{"compound": "Rb2TiBr2Cl4", "space_group": "I4/mmm, no. 139", "method": "rSCAN", "remark": "doubtful: it includes the strain energy of another functional's geometry", "mixing energy relative to Rb2TiBr6 and Rb2TiCl6 in the Fm-3m structure [meV/atom]": 3.159}